bare alpha-Al2O3 (0001), I atom (bonded to Ti, and to Al of the surface; I-Ti 3.14 Å, I-surface Al 2.61 Å; one of 2 alike) of intact adsorbed TiI4, adsorbed at an areal density of 0.73/nm² by r2SCAN ΔSCF on r2SCAN+rVV10 geometries (remark: not checked against measurements; partly dissociated, with a bond stretched by over 18%; at best metastable, as a reacted form is lower) => core-level I 3d5/2 binding-energy shift (relative to I bonded to Ti in gaseous titanium tetraiodide) -1.68 eV, initial-state part of the I 3d5/2 shift (relative to I bonded to Ti in gaseous titanium tetraiodide) -0.94 eV, final-state (screening) part of the I 3d5/2 shift (relative to I bonded to Ti in gaseous titanium tetraiodide) -0.74 eV